compound, space group, case, method, remark, result
KCu2As2, No. 139, -, HSE06, -, mean atomic volume 19 Å^3/atom
LaNiO4, No. 2, +2% uniaxial deformation along [001], r2SCAN, doubtful: this method may have relaxed the cell to another structure than the given one, lowest optical phonon frequency at Γ (imaginary shown as negative) 86.76 1/cm